Within DFT-r2SCAN, Zr6AlSn2 in P-62m is found to have an E_f of -0.50 eV per atom.

Within DFT-r2SCAN, tetragonal RuMgP in P4/nmm is found to have a ρλ along the worst axis of 38.7 ×10⁻¹⁶ Ω m².